First-principles data

the reaction Mo(PF3)6* → Mo(PF3)5* + PF3* on Si-terminated hexagonal MoSi2(10-11) by harmonic transition-state theory on optB88-vdW//rev-vdW-DF2 (remark: the same calculation in rev-vdW-DF2 missed its lab check on barriers) => log₁₀ of the forward rate constant k$_{f}$ (s⁻¹) at 200 °C 0.2, log₁₀ of the forward rate constant k$_{f}$ (s⁻¹) at 300 °C 2.5, log₁₀ of the forward rate constant k$_{f}$ (s⁻¹) at 400 °C 4.1, log10 k$_{b}$ (s⁻¹ per site, unit coverages) at 300 °C -1.8, log10 of the reactive uptake coefficient per gas-surface collision at T = 300 °C -10.0
decomposition of surface-bound CHCHCHC(CH)CHC to surface-bound CCHCHC(CH)CHC and hydrogen adatom on Ru(0001) by harmonic transition-state theory on rev-vdW-DF2 (remark: this method missed its lab check on barriers) => log₁₀ of the forward rate constant k$_{f}$ (s⁻¹) at 200 °C 11.5, log₁₀ of the forward rate constant k$_{f}$ (s⁻¹) at 300 °C 11.8, log₁₀ of the forward rate constant k$_{f}$ (s⁻¹) at 400 °C 12.1, log10 k$_{b}$ (s⁻¹ per site, unit coverages) at 300 °C 8.1
reaction RuCl* → Ru* + Cl* on Al-terminated RuAl(100) precovered with 5.6 CH3 per nm², in-plane cell area 1.07 nm² by harmonic transition-state theory on RPBE//rev-vdW-DF2 => log₁₀ of the forward rate constant k$_{f}$ (s⁻¹) at 200 °C 12.1, log₁₀ of the forward rate constant k$_{f}$ (s⁻¹) at 300 °C 12.2, log₁₀ of the forward rate constant k$_{f}$ (s⁻¹) at 400 °C 12.3, log10 k$_{b}$ (s⁻¹ per site, unit coverages) at 300 °C 9.7
HI_ads + O_ads -> OH_ads + I_ads on Mo$_{3}$Si(110) (Si-terminated) by harmonic transition-state theory on rev-vdW-DF2 (remark: this method missed its lab check on barriers) => log10 of the forward rate constant in site⁻¹ s⁻¹ at 200 °C and unit coverages 12.9, log10 of the forward rate constant in site⁻¹ s⁻¹ at 300 °C and unit coverages 12.8, log10 of the forward rate constant in site⁻¹ s⁻¹ at 400 °C and unit coverages 12.8, log10 k$_{b}$ (s⁻¹ per site, unit coverages) at 300 °C 4.3
BO* + * → B* + O* on Si-terminated NiSi$_{2}$(111), with * a surface site by harmonic transition-state theory on r²SCAN+rVV10//rev-vdW-DF2 (remark: the same calculation in rev-vdW-DF2 missed its lab check on barriers) => log₁₀ of the forward rate constant k$_{f}$ (s⁻¹) at 200 °C -11.5, log₁₀ of the forward rate constant k$_{f}$ (s⁻¹) at 300 °C -7.2, log₁₀ of the forward rate constant k$_{f}$ (s⁻¹) at 400 °C -4.1, log10 k$_{b}$ (s⁻¹ per site, unit coverages) at 300 °C 9.7
the reaction SiH2N(CH3)2* → SiHN(CH3)2* + H* on Co/Si-terminated CoSi(100) by harmonic transition-state theory on RPBE//rev-vdW-DF2 => log₁₀ of the forward rate constant k$_{f}$ (s⁻¹) at 200 °C 10.4, log₁₀ of the forward rate constant k$_{f}$ (s⁻¹) at 300 °C 11.0, log₁₀ of the forward rate constant k$_{f}$ (s⁻¹) at 400 °C 11.4, log10 k$_{b}$ (s⁻¹ per site, unit coverages) at 300 °C 12.9
C–H bond cleavage in adsorbed 1,3-cyclohexadiene to give cyclo[CH$_{2}$CHCHCHCHCH]* and H* on Mo(321), chd: 1,3-cyclohexadiene by harmonic transition-state theory on optB88-vdW//rev-vdW-DF2 (remark: the same calculation in rev-vdW-DF2 missed its lab check on barriers) => log₁₀ of the forward rate constant k$_{f}$ (s⁻¹) at 200 °C 7.4, log₁₀ of the forward rate constant k$_{f}$ (s⁻¹) at 300 °C 8.3, log₁₀ of the forward rate constant k$_{f}$ (s⁻¹) at 400 °C 8.9, log10 k$_{b}$ (s⁻¹ per site, unit coverages) at 300 °C 3.6, log10 of the reactive uptake coefficient per gas-surface collision at T = 300 °C 0.0
reaction ZrCpCl2* → ZrCl2* + (Cp)* on Si-terminated ZrSi2(021) (axes c < a < b) by harmonic transition-state theory on r²SCAN+rVV10//rev-vdW-DF2 (remark: the same calculation in rev-vdW-DF2 missed its lab check on barriers; close to its periodic image, so may depend on the cell's size; the barrier may be too low, as DFT didn't follow the whole path; a much lower path may exist) => log₁₀ of the forward rate constant k$_{f}$ (s⁻¹) at 200 °C -9.1, log₁₀ of the forward rate constant k$_{f}$ (s⁻¹) at 300 °C -5.2, log₁₀ of the forward rate constant k$_{f}$ (s⁻¹) at 400 °C -2.5, log10 k$_{b}$ (s⁻¹ per site, unit coverages) at 300 °C 3.4
dissociation step *Ni(C$_{2}$H$_{5}$)Cl → *NiCl + *C$_{2}$H$_{5}$ on the (111) facet of Ni by harmonic transition-state theory on optB88-vdW//rev-vdW-DF2 (remark: the same calculation in rev-vdW-DF2 missed its lab check on barriers) => log₁₀ of the forward rate constant k$_{f}$ (s⁻¹) at 200 °C 7.6, log₁₀ of the forward rate constant k$_{f}$ (s⁻¹) at 300 °C 8.5, log₁₀ of the forward rate constant k$_{f}$ (s⁻¹) at 400 °C 9.1, log10 k$_{b}$ (s⁻¹ per site, unit coverages) at 300 °C 11.8
the reaction HCOOH* + Cl* → HCOO* + HCl* on Rh(111) by harmonic transition-state theory on r²SCAN+rVV10//rev-vdW-DF2 (remark: the same calculation in rev-vdW-DF2 missed its lab check on barriers; the slab's lower magnetic state isn't used) => log10 of the forward rate constant in site⁻¹ s⁻¹ at 200 °C and unit coverages 3.4, log10 of the forward rate constant in site⁻¹ s⁻¹ at 300 °C and unit coverages 5.2, log10 of the forward rate constant in site⁻¹ s⁻¹ at 400 °C and unit coverages 6.4, log10 k$_{b}$ (s⁻¹ per site, unit coverages) at 300 °C 11.5
cyclo[C(CHCH$_{2}$)CHCHCHCH]_ad + O_ad → cyclo[C(CHCH)CHCHCHCH]_ad + OH_ad on the (111) surface of Ir by harmonic transition-state theory on optB88-vdW//rev-vdW-DF2 (remark: the same calculation in rev-vdW-DF2 missed its lab check on barriers) => log10 of the forward rate constant in site⁻¹ s⁻¹ at 200 °C and unit coverages -2.2, log10 of the forward rate constant in site⁻¹ s⁻¹ at 300 °C and unit coverages 0.5, log10 of the forward rate constant in site⁻¹ s⁻¹ at 400 °C and unit coverages 2.4, log10 k$_{b}$ (s⁻¹ per site, unit coverages) at 300 °C 3.5
the reaction Mo((CH3)3CNH)(NH2)* → Mo((CH3)3CN)(NH2)* + H* on Mo/N-terminated β-Mo2N(001) by harmonic transition-state theory on RPBE//rev-vdW-DF2 (remark: the program warned about an electronic state; the barrier may be too low, as DFT didn't follow the whole path) => log₁₀ of the forward rate constant k$_{f}$ (s⁻¹) at 200 °C 4.3, log₁₀ of the forward rate constant k$_{f}$ (s⁻¹) at 300 °C 5.9, log₁₀ of the forward rate constant k$_{f}$ (s⁻¹) at 400 °C 7.1, log10 k$_{b}$ (s⁻¹ per site, unit coverages) at 300 °C 0.4
*CH$_{2}$CHCHC → *CHCHCHC + *H on NbSi$_{2}$(10$\bar{1}$2) (Si-terminated) by harmonic transition-state theory on RPBE//rev-vdW-DF2 => log₁₀ of the forward rate constant k$_{f}$ (s⁻¹) at 200 °C 6.6, log₁₀ of the forward rate constant k$_{f}$ (s⁻¹) at 300 °C 7.8, log₁₀ of the forward rate constant k$_{f}$ (s⁻¹) at 400 °C 8.6, log10 k$_{b}$ (s⁻¹ per site, unit coverages) at 300 °C 4.5
bond-breaking step that turns adsorbed SiF$_{3}$I into adsorbed SiF$_{2}$I plus fluorine adatom on Ni/Si-terminated NiSi(111) by harmonic transition-state theory on optB88-vdW//rev-vdW-DF2 (remark: the same calculation in rev-vdW-DF2 missed its lab check on barriers; only an estimate, as no saddle converged) => log₁₀ of the forward rate constant k$_{f}$ (s⁻¹) at 200 °C 7.8, log₁₀ of the forward rate constant k$_{f}$ (s⁻¹) at 300 °C 8.5, log₁₀ of the forward rate constant k$_{f}$ (s⁻¹) at 400 °C 9.0, log10 k$_{b}$ (s⁻¹ per site, unit coverages) at 300 °C -2.1, log10 of the reactive uptake coefficient per gas-surface collision at T = 300 °C -3.9
AlH$_{2}$(N(CH$_{3}$)$_{2}$)* → AlH(N(CH$_{3}$)$_{2}$)* + H* on W(110) by harmonic transition-state theory on RPBE//rev-vdW-DF2 => log₁₀ of the forward rate constant k$_{f}$ (s⁻¹) at 200 °C 12.5, log₁₀ of the forward rate constant k$_{f}$ (s⁻¹) at 300 °C 12.6, log₁₀ of the forward rate constant k$_{f}$ (s⁻¹) at 400 °C 12.7, log10 k$_{b}$ (s⁻¹ per site, unit coverages) at 300 °C 10.8, log10 of the reactive uptake coefficient per gas-surface collision at T = 300 °C 0.0
*SiBrCl → *SiBr + *Cl on TaSi$_{2}$(10$\bar{1}$2) (Si-terminated) by harmonic transition-state theory on RPBE//rev-vdW-DF2 (remark: the saddle is mainly another motion than the bond's breaking) => log₁₀ of the forward rate constant k$_{f}$ (s⁻¹) at 200 °C 9.2, log₁₀ of the forward rate constant k$_{f}$ (s⁻¹) at 300 °C 9.7, log₁₀ of the forward rate constant k$_{f}$ (s⁻¹) at 400 °C 10.1, log10 k$_{b}$ (s⁻¹ per site, unit coverages) at 300 °C 5.2
reaction AlH(N(CH3)2)2* → AlH(N(CH3)2)* + N(CH3)2* on Al-terminated Al3Ta(110) by harmonic transition-state theory on RPBE//rev-vdW-DF2 => log₁₀ of the forward rate constant k$_{f}$ (s⁻¹) at 200 °C 1.2, log₁₀ of the forward rate constant k$_{f}$ (s⁻¹) at 300 °C 3.3, log₁₀ of the forward rate constant k$_{f}$ (s⁻¹) at 400 °C 4.8, log10 k$_{b}$ (s⁻¹ per site, unit coverages) at 300 °C 6.1, log10 of the reactive uptake coefficient per gas-surface collision at T = 300 °C -2.1
the reaction NH3* + O* → NH2* + OH* on Al-terminated Al3Ti(110) by harmonic transition-state theory on optB88-vdW//rev-vdW-DF2 (remark: the same calculation in rev-vdW-DF2 missed its lab check on barriers; the barrier may be too low, as DFT didn't follow the whole path) => log10 of the forward rate constant in site⁻¹ s⁻¹ at 200 °C and unit coverages 1.5, log10 of the forward rate constant in site⁻¹ s⁻¹ at 300 °C and unit coverages 3.2, log10 of the forward rate constant in site⁻¹ s⁻¹ at 400 °C and unit coverages 4.4, log10 k$_{b}$ (s⁻¹ per site, unit coverages) at 300 °C 7.4
the reaction Ir(C2H4)2(Cp)* → Ir(cyclo[CCHCHCHCH])(C2H4)2* + H* on Al/Ir-terminated IrAl(110) by harmonic transition-state theory on r²SCAN+rVV10//rev-vdW-DF2 (remark: the same calculation in rev-vdW-DF2 missed its lab check on barriers) => log₁₀ of the forward rate constant k$_{f}$ (s⁻¹) at 200 °C 13.0, log₁₀ of the forward rate constant k$_{f}$ (s⁻¹) at 300 °C 13.1, log₁₀ of the forward rate constant k$_{f}$ (s⁻¹) at 400 °C 13.0, log10 k$_{b}$ (s⁻¹ per site, unit coverages) at 300 °C -7.6, log10 of the reactive uptake coefficient per gas-surface collision at T = 300 °C 0.0
the reaction Ni(PF3)2* → Ni(PF3)* + PF3* on Al/Ni-terminated NiAl(110) by harmonic transition-state theory on rev-vdW-DF2 (remark: this method missed its lab check on barriers) => log₁₀ of the forward rate constant k$_{f}$ (s⁻¹) at 200 °C 6.8, log₁₀ of the forward rate constant k$_{f}$ (s⁻¹) at 300 °C 7.8, log₁₀ of the forward rate constant k$_{f}$ (s⁻¹) at 400 °C 8.5, log10 k$_{b}$ (s⁻¹ per site, unit coverages) at 300 °C 10.5
reaction AlH(N(CH3)2)2* → Al(N(CH3)2)2* + H* on Al-terminated θ-CuAl2(001) by harmonic transition-state theory on RPBE//rev-vdW-DF2 => log₁₀ of the forward rate constant k$_{f}$ (s⁻¹) at 200 °C 10.0, log₁₀ of the forward rate constant k$_{f}$ (s⁻¹) at 300 °C 10.8, log₁₀ of the forward rate constant k$_{f}$ (s⁻¹) at 400 °C 11.3, log10 k$_{b}$ (s⁻¹ per site, unit coverages) at 300 °C 11.9, log10 of the reactive uptake coefficient per gas-surface collision at T = 300 °C 0.0
decomposition of surface-bound CH$_{3}$NC to surface-bound CH$_{2}$NC and hydrogen adatom on Co(0001) by harmonic transition-state theory on optB88-vdW//rev-vdW-DF2 (remark: the same calculation in rev-vdW-DF2 missed its lab check on barriers) => log₁₀ of the forward rate constant k$_{f}$ (s⁻¹) at 200 °C 1.2, log₁₀ of the forward rate constant k$_{f}$ (s⁻¹) at 300 °C 2.9, log₁₀ of the forward rate constant k$_{f}$ (s⁻¹) at 400 °C 4.2, log10 k$_{b}$ (s⁻¹ per site, unit coverages) at 300 °C 7.0
surface reaction CHCHC_ads → CHC_ads + CH_ads at the Al/Sc-terminated (111) surface of Al$_{3}$Sc by harmonic transition-state theory on rev-vdW-DF2 (remark: this method missed its lab check on barriers; the saddle has no imaginary mode on a rigid slab) => log₁₀ of the forward rate constant k$_{f}$ (s⁻¹) at 200 °C -0.3, log₁₀ of the forward rate constant k$_{f}$ (s⁻¹) at 300 °C 2.2, log₁₀ of the forward rate constant k$_{f}$ (s⁻¹) at 400 °C 4.0, log10 k$_{b}$ (s⁻¹ per site, unit coverages) at 300 °C 6.8
scission of chemisorbed SiN into N and Si adatoms on Si-terminated CoSi$_{2}$(111) by harmonic transition-state theory on rev-vdW-DF2 (remark: this method missed its lab check on barriers; the surface itself rearranges) => log₁₀ of the forward rate constant k$_{f}$ (s⁻¹) at 200 °C -0.7, log₁₀ of the forward rate constant k$_{f}$ (s⁻¹) at 300 °C 1.6, log₁₀ of the forward rate constant k$_{f}$ (s⁻¹) at 400 °C 3.3, log10 k$_{b}$ (s⁻¹ per site, unit coverages) at 300 °C 8.9
reaction SiClOC(CH3)(CHC(CH3)(O))* → acac* + SiCl* on Sc/Si-terminated ScSi(010) (axes c < a < b), acac: acetylacetonate by harmonic transition-state theory on optB88-vdW//rev-vdW-DF2 (remark: the same calculation in rev-vdW-DF2 missed its lab check on barriers; the program warned about an electronic state; the path may rise further; only an estimate, as no saddle converged; further bonds break past the saddle) => log₁₀ of the forward rate constant k$_{f}$ (s⁻¹) at 200 °C 12.4, log₁₀ of the forward rate constant k$_{f}$ (s⁻¹) at 300 °C 12.4, log₁₀ of the forward rate constant k$_{f}$ (s⁻¹) at 400 °C 12.4
the reaction Ti(CH3)2* + H* → Ti(CH3)* + CH4* on Si-terminated C54-TiSi2(111) by harmonic transition-state theory on rev-vdW-DF2 (remark: this method missed its lab check on barriers; a lower path, on which other bonds change too, may exist) => log10 of the forward rate constant in site⁻¹ s⁻¹ at 200 °C and unit coverages 4.8, log10 of the forward rate constant in site⁻¹ s⁻¹ at 300 °C and unit coverages 6.4, log10 of the forward rate constant in site⁻¹ s⁻¹ at 400 °C and unit coverages 7.5, log10 k$_{b}$ (s⁻¹ per site, unit coverages) at 300 °C -1.1
the reaction CH2NH2* → CH2* + NH2* on Ru/Si-terminated CsCl-type RuSi(110) by harmonic transition-state theory on rev-vdW-DF2 (remark: this method missed its lab check on barriers; the barrier may be too low, as DFT didn't follow the whole path) => log₁₀ of the forward rate constant k$_{f}$ (s⁻¹) at 200 °C 1.1, log₁₀ of the forward rate constant k$_{f}$ (s⁻¹) at 300 °C 3.3, log₁₀ of the forward rate constant k$_{f}$ (s⁻¹) at 400 °C 4.9, log10 k$_{b}$ (s⁻¹ per site, unit coverages) at 300 °C 5.3
elementary step CH$_{3}$CNCH$_{3}$* → CH$_{3}$NCCH$_{2}$* + H* on the Si-terminated (011) surface of MnP-type RhSi (axes b < a < c) by harmonic transition-state theory on RPBE//rev-vdW-DF2 => log₁₀ of the forward rate constant k$_{f}$ (s⁻¹) at 200 °C 0.1, log₁₀ of the forward rate constant k$_{f}$ (s⁻¹) at 300 °C 2.2, log₁₀ of the forward rate constant k$_{f}$ (s⁻¹) at 400 °C 3.8, log10 k$_{b}$ (s⁻¹ per site, unit coverages) at 300 °C 5.8
the reaction RhF3* → RhF2* + F* on Al/Rh-terminated RhAl(110) by harmonic transition-state theory on optB88-vdW//rev-vdW-DF2 (remark: the same calculation in rev-vdW-DF2 missed its lab check on barriers) => log₁₀ of the forward rate constant k$_{f}$ (s⁻¹) at 200 °C 8.2, log₁₀ of the forward rate constant k$_{f}$ (s⁻¹) at 300 °C 9.0, log₁₀ of the forward rate constant k$_{f}$ (s⁻¹) at 400 °C 9.5, log10 k$_{b}$ (s⁻¹ per site, unit coverages) at 300 °C -0.4